structurally distorted (100)-oriented cubic TaN with a bare surface, Ru atom (bonded to 7 C, and to Ta of the surface) of intact adsorbed Ru(EtCp)2, coverage 0.65 per nm² by PBEsol ΔSCF on r²SCAN+rVV10 geometries (remark: not checked against measurements; the thin slab distorts; the surface is metastable, as it has a lower form; a lower magnetic state wasn't used; partly dissociated, with a bond stretched by over 18%; the slab is probably too thin, so it may be 0.4 eV off; a bond of the surface opens; less sure for a transition metal in a compound) → core-level Ru 3d5/2 binding-energy shift (relative to Ru bonded to 10 C in gaseous Ru(EtCp)2, after adding the adsorbate-free surface's work function) -2.50 eV